Computed values

Ag2GeSeS2 [Cmc2_1] / GGA-PBEsol / average surface energy of the equilibrium crystal shape: 0.25 J/m² / area fraction of the dominant facet family in the Wulff shape: 38 % / Wulff shape flatness: 1.3 / E_f of a 5 nm nanoparticle: -0.155 eV/atom
Pr3AsS5Cl2(010) surface [Cc] / r2SCAN+rVV10 (remark: a learned potential puts a cut that couldn't be used 0.07 J/m² lower; 4f levels left out) / E_vac − E_CBM (semilocal DFT): 3.35 eV / ionisation potential from a semi-local functional: 5.87 eV
BaSrAu2Bi2(01-12) surface [P-3m1] / r2SCAN+rVV10 / surface energy σ: 0.7 J/m²
GaCrSbO6 [P4_2nm] / r2SCAN+U / density ρ: 6.07 g/cc / ΔE vs. competing phases: 27 meV/atom
AgRhTe4 [P2/m] / HSE06 hybrid DFT / calculated Eg: 0.0 eV
dysprosium chromite (DyCrO3) [Pnma], (100) surface, on: anion / r2SCAN+U / E_ads(H) on an anion: -0.39 eV
Hf2Rh6H [Fm-3m] / r2SCAN meta-GGA / bulk elastic modulus: 242 GPa
La3Pt4Zn7 [Immm] / r2SCAN meta-GGA / shear modulus G: 26 GPa / tensile modulus: 72 GPa
Cu5Sn7(111) surface [I4mm] / r2SCAN meta-GGA / surface energy σ: 0.5 J/m²
SrMg2P2 [P-3m1] / DD-r2SCANH with spin-orbit coupling / calculated Eg: 2.5 eV
Sc8As4Se3(010) surface [C2/m] / r2SCAN meta-GGA / surface energy σ: 0.7 J/m²
Sb2S [P-3m1] / r2SCAN+D4 / elongation of the equilibrium morphology: 1 / Wulff shape flatness: 2.22 / area fraction of the dominant facet family in the Wulff shape: 46 % / average surface energy of the equilibrium crystal shape: 0.31 J/m² / E_f of a 5 nm nanoparticle: -0.029 eV/atom / equilibrium morphology sphericity: 0.84
MgIn2SnAs4 [I-42m] / r2SCAN+rVV10 / density ρ: 5.03 g/cc / ΔE vs. competing phases: 0 meV/atom / cohesive energy (E_coh): 3.23 eV/atom
half-Heusler DyPtBi / r2SCAN meta-GGA / volume: 25 A^3/atom
Rb2PdF5 [P4/mmm] / r2SCAN+rVV10 / density ρ: 4.16 g/cc / cohesive energy (E_coh): 3.69 eV/atom
Cu2ScTe3 [C2/m] / r2SCAN+rVV10 / shear modulus G: 21 GPa / tensile modulus: 53 GPa